Simulation summary

We ran optB88-vdW//r2SCAN+rVV10 on an inhibitor layer of iodoethane (bound by EtI → C2H5* + I*) on bare Mo(110) (1.54 nm² cell) (remark: r2SCAN+rVV10 missed its lab check on layers' densities and losses) and found that its reaction energy per added molecule (from 0 to 0.7 per nm²) is -3.47 eV.
When an inhibitor layer of (dimethylamino)dimethyl(3,3,3-trifluoropropyl)silane (bound by SiMe2(C2H4CF3)(NMe2) → SiC7H15NF3* + ½ H2) on clean TiN (100) facet (1.78 nm² surface unit cell) is calculated with optB88-vdW//r2SCAN+rVV10 (remark: r2SCAN+rVV10 missed its lab check on layers' densities and losses; this layer may not form), the reaction energy per added molecule (from 0 to 0.6 per nm²) is -1.07 eV.
When an inhibitor layer of butanethiol (bound by BuSH + OH* → C4H9S* + H2O) on hydroxylated (-111) surface of monoclinic HfO<sub>2</sub> with terminal and bridging OH coverages of 2.3 and 2.3 nm⁻², respectively (1.31 nm² surface unit cell) is calculated with optB88-vdW//r2SCAN+rVV10 (remark: r2SCAN+rVV10 missed its lab check on layers' densities and losses), the reaction energy per added molecule (from 0 to 0.8 per nm²) is -0.33 eV.
We ran rev-vdW-DF2//r2SCAN+rVV10 on an inhibitor layer of butanethiol (bound by BuSH → C4H9S* + ½ H2) on bare Cu(100) (1.01 nm² cell) (remark: r2SCAN+rVV10 missed its lab check on layers' densities and losses) and found that its reaction energy per added molecule (from 0 to 1 per nm²) is -1.68 eV.